{"compound": "Al (aluminium)", "space_group": "Fm3̄m", "system": "Ti-F complex (substitutional Ti and off-center substitutional F on two Al sites), 108-site cell, d_pair = 3.52 Å, site-to-site distance 3.99 Å, 2 host neighbors in common, CN(F–Al) = 3", "method": "PBEsol on rescaled r²SCAN geometries", "remark": "the same calculation in r2SCAN missed its lab check on indium's pairs in Cu and Ag; may include binding to the vacancy beside F; the interaction reaches far, so further shells and periodic images may matter; may not be converged with the k-mesh", "binding energy Eb (positive values indicate an attractive interaction) [eV]": 0.101}
{"compound": "NH₂ on hexagonal La₂O₃(0001) fluorinated to 15.0 F per nm²", "system": "0.83 intact molecules per nm²", "method": "ωB97M-V//r²SCAN+rVV10", "remark": "not checked against measurements; one of several forms of this termination; the surface is metastable, as it has a lower form", "electronic adsorption energy ΔE_ads, exothermic negative [eV]": -0.75}